Computed values

* Al2Sn2Sr3 (space group Immm, No. 71), (100) slab, d_slab = 6.7 Å: PBEsol N(E) within ~0.2 eV of E_F 0.783 states/eV per atom
* AgCNO (space group P2_1/m, No. 11): RS-DDH computed largest eigenvalue gap in the neighborhood of the Fermi level 5.534 eV, computed electronic gap between occupied and empty levels 5.534 eV